Task: estimate the rev-vdW-DF2 result for bond scission in adsorbed SiIN(CH$_{3}$)$_{2}$ yielding SiN(CH$_{3}$)$_{2}$* + I* on the Si/Ti-terminated (131) plane of the C54 polymorph of TiSi$_{2}$ (Miller indices for a < b < c).
Answer: length of the breaking Si-I bond in the transition state 4.64 Å and net adsorbate charge at the transition state from Bader analysis -0.82 e